Computed values

formula & symmetry & case & theory & result \\
\hline
Hf$_{2}$SnGeO$_{8}$ & #71 & +2.4% uniaxial strain along [100], other dimensions held & DFT (PBEsol) & mean nearest-neighbour (NN) spacing 1.991 Å; minimum first-shell distance around Hf 2.063 Å; maximum distance from Hf to its first-shell neighbors 2.089 Å \\
Li4NbAg3O8 & C2/m & on the lattice of Li4NbCu3O8 & DFT (PBEsol) & mean nearest-neighbour (NN) spacing 2.003 Å; average first-shell bond length around the Ag site 2.148 Å \\
CrMoO6 & - & sheet & DFT (PBE) & mean nearest-neighbour (NN) spacing 1.745 Å; z$_{max}$ − z$_{min}$ of the atomic positions 6.867 Å; lattice parameter along the a axis 3.578 Å; length of lattice vector b 3.637 Å; ⟨d⟩ from the Cr site to its 5 NNs 1.793 Å \\
CaMgC$_{2}$O$_{6}$ & #148 & on the lattice of CaCdC2O6 & DFT (PBEsol) & mean nearest-neighbour (NN) spacing 1.507 Å; ⟨d⟩ from the Mg site to its 6 NNs 2.172 Å \\
CoCu & #166 & +1.5% uniaxial strain along [11-20], other dimensions held & DFT (PBE) & mean nearest-neighbour (NN) spacing 2.506 Å; minimum first-shell distance around Co 2.506 Å; maximum distance from Co to its first-shell neighbors 2.572 Å \\
SnGe$_{3}$Se$_{4}$ & #6 & +1.5% biaxial strain in the (001) plane, other dimensions held & rev-vdW-DF2 & mean nearest-neighbour (NN) spacing 2.619 Å; minimum first-shell distance around Sn 2.798 Å; maximum distance from Sn to its first-shell neighbors 2.800 Å \\
Ga$_{5}$P$_{2}$As$_{2}$Sb & #8 & +2% biaxial strain in the (001) plane, other dimensions held & DFT (PBEsol) & mean nearest-neighbour (NN) spacing 2.432 Å; minimum first-shell distance around P 2.374 Å; maximum distance from P to its first-shell neighbors 2.432 Å \\
CdMg$_{4}$S$_{4}$Te & #160 & +2% biaxial strain in the (0001) plane, other dimensions held & DFT (PBE) & mean nearest-neighbour (NN) spacing 2.538 Å; minimum first-shell distance around Te 2.780 Å; maximum distance from Te to its first-shell neighbors 2.851 Å \\